Calculated properties

At the RPBE on rescaled r2SCAN geometries level, Cl hopping between interstitial positions in TiSi<sub>2</sub> (Fddd) (at rest Cl takes a site of Si and pushes that atom out, with a the shortest axis and c the longest) (remark: not checked against measurements; by separate channels that join only at a higher energy) shows a classical (010) in-plane migration barrier (no ZPE) of 1.02 eV and an activation energy for migration in the (010) plane including r2SCAN zero-point energy of 1.02 eV.